Relaxed structures from a DFT study of these cases:
- the reaction YCl3(N2H4)* + N2H4(g) → YCl3(N2H4)2* at a top Y atom (originally bonded to 5 O) on bare bixbyite Y2O3(111)
- the reaction YCl3(N2H4)2* + 3 H* (on O) → Y vacancy holding 3 H + YCl3(N2H4)2(g) at a top Y atom (originally bonded to 5 O) on bare bixbyite Y2O3(111)
- the reaction Y* + 3 HCl(g) + 2 N2H4(g) → Y vacancy holding 3 H + YCl3(N2H4)2(g) at a top Y atom (originally bonded to 5 O) on bare bixbyite Y2O3(111)
- the etch reaction 1/2 Y2O3(s) + 3 HCl(g) + 2 N2H4(g) → YCl3(N2H4)2(g) + 1.5 H2O(g) of bulk Y2O3 (Ia-3)
- a top Y atom (originally bonded to 5 O) carrying 3 Cl and 1 N2H4 (the surface has 3 H on its O atoms) on bare bixbyite Y2O3(111)
- a top Y atom (originally bonded to 5 O) carrying 3 Cl and 2 N2H4 (the surface has 3 H on its O atoms) on bare bixbyite Y2O3(111)

They can include metastable forms and reference structures, such as a clean host or a free molecule. Learned potentials proposed many of the starting structures, and made any amorphous part.

A slab (3 Cl, 11 H, 4 N, 72 O and 48 Y atoms), relaxed in r2SCAN+rVV10 with the first 40 atoms held:
138
Lattice="14.9658 0 0 -7.4829 12.9608 0 0 0 27.5" pbc="T T F"
O -0.028 6.558 6
O -1.793 9.699 6
O 1.81 9.658 6
O 3.585 6.307 6.317
O -3.818 6.697 6.316
O 0.222 12.912 6.317
O 9.199 3.11 6.449
O 7.665 6.412 6.45
O 10.955 0.029 6.457
O 5.573 3.434 6.451
O 2.027 3.454 6.459
O 9.457 9.473 6.458
Y -0.003 8.639 6.75
Y 7.278 2.026 6.811
Y 9.565 5.29 6.811
Y 5.596 5.64 6.811
Y -1.866 5.791 6.893
Y 3.394 8.45 6.894
Y -1.538 11.675 6.894
Y 11.103 2.109 7.04
Y 3.754 2.286 7.041
Y 1.62 5.534 7.039
Y 7.582 8.562 7.041
Y -3.504 8.785 7.039
Y 1.873 11.597 7.039
Y 0.318 2.337 7.259
Y -5.621 11.512 7.259
Y 5.294 12.068 7.259
O 1.976 0.774 7.368
O 13.301 1.325 7.368
O 7.161 10.857 7.368
O 5.379 0.816 7.641
O 11.563 4.25 7.64
O 5.496 7.889 7.642
O -0.355 4.382 7.806
O 3.86 10.463 7.805
O -3.515 11.071 7.805
O -1.696 7.598 8.076
O 1.743 7.694 8.076
O -0.058 10.624 8.076
O 5.642 5.285 8.947
O 7.615 2.302 9.019
O 9.22 5.338 9.006
O 3.627 2.458 9.208
O 7.812 8.561 9.213
O 10.937 1.99 9.263
O 2.007 5.101 9.329
O 0.257 2.07 9.433
O -4.048 8.638 9.358
O -5.812 11.674 9.441
O 2.035 12.134 9.371
O 5.509 12.153 9.446
Y 5.589 1.312 9.837
Y 11.141 4.275 9.755
Y 5.783 7.474 9.826
Y 2.124 0.891 9.883
Y 13.111 1.391 9.851
Y 7.34 4.375 9.922
Y 7.197 10.648 9.857
Y 0.034 4.282 10.016
Y -3.743 10.785 10.012
Y 3.733 10.785 10.024
Y 3.929 4.457 10.206
Y 1.837 7.219 10.208
Y 9.389 7.279 10.23
Y -2.058 7.741 10.213
Y 0.255 10.855 10.224
Y 9.103 1.081 10.265
O -0.246 6.42 10.607
O 1.987 9.45 10.57
O -1.737 9.928 10.629
O 4.027 0.006 10.712
O 12.941 3.494 10.675
O 5.445 9.466 10.689
O -3.577 6.22 10.849
O -0.325 12.954 10.808
O 3.939 6.681 10.861
O 5.774 3.236 11.015
O 7.32 6.36 11.017
Cl 9.32 3.837 11.773
O 13.199 0.946 11.994
O 1.64 1.105 12.038
O 7.588 10.888 11.992
O 0.252 4.06 12.218
O -4.055 10.533 12.163
O 3.63 11.095 12.238
O 3.41 4.252 12.291
O 9.511 0.793 12.392
O 9.469 7.637 12.386
O 1.64 7.374 12.513
O -1.756 7.783 12.562
O 0.233 10.6 12.634
Y 2.166 9.506 12.78
Y -1.774 3.114 12.93
Y -0.164 6.149 12.856
Y -2.019 9.989 12.888
Y 5.594 9.93 12.996
Y -4.007 12.83 13.005
Y -0.083 12.821 13.032
Y 3.643 6.394 13.12
Y -3.556 6.697 13.104
Y 11.548 0.083 13.228
Y 5.401 3.294 13.248
Y 7.515 6.669 13.188
Y 7.508 12.813 13.154
Y 1.919 3.005 13.276
Y 9.167 9.805 13.302
O 7.202 1.996 13.474
O -2.07 5.179 13.585
O 5.693 5.492 13.593
O 3.991 8.515 13.565
O -2.029 12.07 13.595
O 3.78 1.933 13.814
O 7.241 8.657 13.757
O 11.44 2.199 13.944
O 5.724 11.874 14.03
Y 9.254 2.406 14.12
O -5.699 11.876 14.057
O -0.076 2.042 14.262
O -3.738 8.782 14.335
O 1.801 5.207 14.371
Cl 9.431 5.369 14.782
H -0.283 1.956 15.197
Cl 1.776 12.719 15.24
H 1.709 5.321 15.321
H -3.644 8.808 15.291
H 6.023 1.875 15.514
N 6.055 2.861 15.762
N 7.433 3.189 16.026
H 7.502 4.201 16.017
H 11.188 2.209 16.197
N 10.288 2.607 16.463
H 5.48 3.001 16.588
H 10.427 3.598 16.634
H 7.739 2.867 16.945
H 9.431 1.082 17.366
N 9.707 2.021 17.641
H 10.412 1.92 18.366

A slab (3 Cl, 11 H, 4 N, 72 O and 48 Y atoms), relaxed in r2SCAN+rVV10 with the first 40 atoms held:
138
Lattice="14.9658 0 0 -7.4829 12.9608 0 0 0 27.5" pbc="T T F"
O -0.028 6.558 6
O -1.793 9.699 6
O 1.81 9.658 6
O 3.585 6.307 6.317
O -3.818 6.697 6.316
O 0.222 12.912 6.317
O 9.199 3.11 6.449
O 7.665 6.412 6.45
O 10.955 0.029 6.457
O 5.573 3.434 6.451
O 2.027 3.454 6.459
O 9.457 9.473 6.458
Y -0.003 8.639 6.75
Y 7.278 2.026 6.811
Y 9.565 5.29 6.811
Y 5.596 5.64 6.811
Y -1.866 5.791 6.893
Y 3.394 8.45 6.894
Y -1.538 11.675 6.894
Y 11.103 2.109 7.04
Y 3.754 2.286 7.041
Y 1.62 5.534 7.039
Y 7.582 8.562 7.041
Y -3.504 8.785 7.039
Y 1.873 11.597 7.039
Y 0.318 2.337 7.259
Y -5.621 11.512 7.259
Y 5.294 12.068 7.259
O 1.976 0.774 7.368
O 13.301 1.325 7.368
O 7.161 10.857 7.368
O 5.379 0.816 7.641
O 11.563 4.25 7.64
O 5.496 7.889 7.642
O -0.355 4.382 7.806
O 3.86 10.463 7.805
O -3.515 11.071 7.805
O -1.696 7.598 8.076
O 1.743 7.694 8.076
O -0.058 10.624 8.076
O 5.647 5.285 8.945
O 7.616 2.301 9.014
O 9.22 5.339 9.007
O 3.629 2.456 9.205
O 7.812 8.558 9.215
O 10.938 1.991 9.264
O 2.007 5.105 9.324
O 0.259 2.072 9.433
O -4.048 8.637 9.36
O -5.813 11.674 9.441
O 2.032 12.137 9.375
O 5.508 12.152 9.446
Y 5.589 1.297 9.824
Y 11.14 4.272 9.76
Y 5.786 7.475 9.828
Y 2.122 0.89 9.884
Y 13.112 1.391 9.852
Y 7.351 4.378 9.908
Y 7.197 10.647 9.858
Y 0.033 4.285 10.015
Y -3.746 10.783 10.015
Y 3.731 10.784 10.024
Y 3.923 4.462 10.184
Y 1.839 7.225 10.21
Y 9.392 7.28 10.235
Y -2.055 7.742 10.215
Y 0.254 10.867 10.234
Y 9.103 1.087 10.272
O -0.241 6.423 10.607
O 1.981 9.453 10.576
O -1.736 9.932 10.628
O 4.027 0.005 10.709
O 12.944 3.496 10.674
O 5.444 9.466 10.685
O 7.157 0.011 10.832
O -3.577 6.219 10.85
O 3.943 6.678 10.86
O 5.782 3.221 10.999
O 7.314 6.35 11.028
Cl 9.298 3.82 11.778
O 13.203 0.946 11.99
O 1.645 1.105 12.039
O 7.588 10.882 11.993
O 0.263 4.063 12.214
O -4.056 10.533 12.164
O 3.63 11.093 12.233
O 3.419 4.247 12.267
O 9.49 0.819 12.399
O 9.468 7.631 12.389
O 1.651 7.372 12.517
O -1.748 7.787 12.56
O 0.238 10.614 12.637
Y 2.168 9.51 12.788
Y -1.766 3.112 12.93
Y -0.159 6.151 12.856
Y -2.012 9.996 12.888
Y 5.598 9.928 12.995
Y -4.005 12.826 13.009
Y 3.646 6.386 13.121
Y -3.55 6.699 13.109
Y -0.067 12.838 13.07
Y 11.536 0.082 13.224
Y 5.401 3.27 13.162
Y 7.527 6.649 13.199
Y 7.505 12.812 13.155
Y 1.925 3.004 13.272
Y 9.169 9.8 13.305
O 7.175 2.013 13.643
O -2.059 5.181 13.578
O 5.707 5.428 13.64
O 4 8.503 13.554
O -2.025 12.075 13.579
O 7.24 8.64 13.75
O 3.797 1.945 13.8
O 11.452 2.203 13.931
O 5.72 11.874 14.022
O -5.7 11.874 14.054
Y 9.293 2.434 14.198
O -0.065 2.043 14.259
O -3.735 8.785 14.332
O 1.823 5.204 14.363
Cl 9.48 5.374 14.772
H -0.268 1.964 15.195
Cl 1.854 12.659 15.201
H 1.737 5.316 15.314
H -3.643 8.806 15.289
H 6.55 1.755 15.69
H 7.127 4.111 15.747
N 7.678 3.321 16.085
H 11.09 1.648 16.309
N 6.858 2.23 16.538
N 10.443 2.414 16.479
H 10.993 3.268 16.492
H 8.224 3.64 16.882
H 6.035 2.572 17.025
H 8.968 1.668 17.578
N 9.75 2.299 17.733
H 10.353 1.879 18.432

A molecule (3 Cl, 8 H, 4 N and 1 Y atoms), relaxed in r2SCAN+rVV10:
16
pbc="F F F"
Y 0.652 1.04 -1.045
Cl 2.919 0.531 -0.062
Cl -0.272 3.282 -0.4
Cl 0.438 0.599 -3.529
N -1.367 -0.449 -1.149
N -0.2 -1.248 -0.855
H -2.215 -0.834 -0.745
H -1.462 -0.414 -2.162
H -0.207 -1.486 0.139
H -0.142 -2.086 -1.425
N 0.05 0.68 1.372
N 0.431 -0.598 1.917
H 0.524 1.457 1.832
H -0.944 0.813 1.522
H 1.411 -0.709 1.66
H 0.385 -0.579 2.932

A molecule (3 Cl, 8 H, 4 N and 1 Y atoms), relaxed in r2SCAN+rVV10:
16
pbc="F F F"
Y 0.202 -0.374 0.302
Cl 2.418 -0.922 -0.692
Cl -0.623 -1.757 2.204
Cl -1.083 1.662 -0.469
N 1.303 1.173 1.832
N 2.047 2.168 1.042
H 1.984 0.764 2.466
H 0.687 1.711 2.435
H 1.345 2.588 0.435
H 2.632 1.615 0.417
N -1.454 -1.658 -1.041
N -1.692 -1.095 -2.345
H -1.109 -2.604 -1.179
H -2.301 -1.736 -0.479
H -2.57 -1.443 -2.717
H -1.786 -0.092 -2.212
